Formula	Space group	Case	Method	Result
cubic CsSnBr3	Pm-3m	+2.4% biaxial strain in the (001) plane	GGA-PBEsol	calculated density 4.050 g/cm³; average distance from each atom to its closest neighbor 3.158 angstrom; shortest Cs nearest-neighbour distance 4.125 angstrom; distance from Cs to its farthest first-shell neighbor 4.187 angstrom; strain perpendicular to the (001) plane -0.630 %
trigonal CMnSV	P3m1	-	GGA-PBEsol	mean atomic volume 10.5 Å³/atom